Simulation summary

Within PBEsol on r2SCAN geometries, the recoil ejection of Cl from the surface of aminated monoclinic HfO2(001), with 3.8 bridging NH2 and 3.8 bridging OH per nm², then modified (added HCl: 1.9 per nm²) (kick along the outward normal to the Cl atom, which has 2 Cl-Hf bonds to the surface and lies 0.96 Å below the highest atom, 1.06 nm² cell at 0 K) (remark: not checked against measurements) is found to have a frozen-atom removal energy (to take neutral Cl far away with every atom frozen) of 5.66 eV.